{"compound": "Ba₂NbO₆Sn", "space_group": "P4/mmm, tetragonal", "method": "PBE", "remark": "doubtful", "average DOS within approximately ±0.2 eV of the Fermi level [states/eV per atom]": 0.102}
{"compound": "TaSi2CGe2", "space_group": "P3m1", "system": "at 12 GPa", "method": "WC", "remark": "doubtful: the cells may differ in a second way, such as a distortion that only some of them made, so their differences needn't come from the stated change", "average DOS within approximately ±0.2 eV of the Fermi level [states/eV per atom]": 0.308}
{"compound": "N₂OSnTi₂", "space_group": "I4mm, tetragonal", "method": "PBE", "average DOS within approximately ±0.2 eV of the Fermi level [states/eV per atom]": 0.338}
{"compound": "iron palladium (FePd)", "space_group": "R-3m, rhombohedral", "method": "PBE", "average DOS within approximately ±0.2 eV of the Fermi level [states/eV per atom]": 0.841, "average Fermi velocity [10⁵ m/s]": 3.894, "spin polarization near the Fermi level [%]": -67.93, "largest local spin magnetic moment μ_spin [Bohr magnetons]": 2.929, "experiment": "FePd (CuAu (L1_0) type, ordered, P4/mmm): ordered moment 2.9 μB (for Fe, extrapolated to 0 K, neutron diffraction and magnetization)"}
{"compound": "AgW₃", "space_group": "P2/m, monoclinic", "method": "r2SCAN", "average DOS within approximately ±0.2 eV of the Fermi level [states/eV per atom]": 0.623, "average Fermi velocity [10⁵ m/s]": 3.889}
{"compound": "CoFeMnNi", "space_group": "Pmmm, orthorhombic", "method": "PBEsol", "average DOS within approximately ±0.2 eV of the Fermi level [states/eV per atom]": 1.402, "spin polarization near the Fermi level [%]": 37.16, "largest local spin magnetic moment μ_spin [Bohr magnetons]": 1.635}
{"compound": "NbRu₄TaTi₂", "space_group": "P4/mmm, tetragonal", "method": "PBE", "average DOS within approximately ±0.2 eV of the Fermi level [states/eV per atom]": 0.734}
{"compound": "Nb₂SSe₂Te", "space_group": "P3m1, trigonal", "system": "+1% biaxial strain parallel to (0001)", "method": "optB88-vdW", "average DOS within approximately ±0.2 eV of the Fermi level [states/eV per atom]": 1.033, "E(ε) − E(0) [meV per atom]": 2.500, "mean in-plane stress σ_∥ (positive = tensile) [GPa]": 1.623}
{"compound": "Hf₂LuZr", "space_group": "Pmm2, orthorhombic", "method": "PBE", "average DOS within approximately ±0.2 eV of the Fermi level [states/eV per atom]": 0.804, "average Fermi velocity [10⁵ m/s]": 2.828, "isotropic shear modulus μ (Hill approximation) [GPa]": 53.71, "Hill Young's modulus E_H [GPa]": 134.5, "ν (Hill average)": 0.252, "longitudinal sound speed in the polycrystalline material [km/s]": 3.861}
{"compound": "S₄SnTa", "space_group": "Cmmm, orthorhombic", "system": "under 3 GPa", "method": "PBEsol", "average DOS within approximately ±0.2 eV of the Fermi level [states/eV per atom]": 0.274}
{"compound": "NbS₂TaTe₂", "space_group": "P3m1, trigonal", "method": "LDA+SOC", "average DOS within approximately ±0.2 eV of the Fermi level [states/eV per atom]": 0.970}
{"compound": "Fe4Co", "space_group": "Fmmm", "system": "+3% uniaxial strain along [100]", "method": "RPBE", "average DOS within approximately ±0.2 eV of the Fermi level [states/eV per atom]": 0.763, "spin polarization near the Fermi level [%]": 2.56, "largest local spin magnetic moment μ_spin [Bohr magnetons]": 2.467}
{"compound": "A15 Nb3Al", "space_group": "Pm-3n", "method": "PBEsol", "remark": "doubtful: the average over energy may be far from the value at the Fermi level itself, and can even change the other way", "average DOS within approximately ±0.2 eV of the Fermi level [states/eV per atom]": 1.524}
{"compound": "Al₆TaTi", "space_group": "Cmmm, orthorhombic", "method": "LDA", "average DOS within approximately ±0.2 eV of the Fermi level [states/eV per atom]": 0.297}
{"compound": "As₃Mg₂Pb₃", "space_group": "P4mm, tetragonal", "method": "PBEsol", "remark": "doubtful", "average DOS within approximately ±0.2 eV of the Fermi level [states/eV per atom]": 0.470}
{"compound": "AuBSi", "space_group": "P6₃/mmc, hexagonal", "method": "LDA", "average DOS within approximately ±0.2 eV of the Fermi level [states/eV per atom]": 0.154}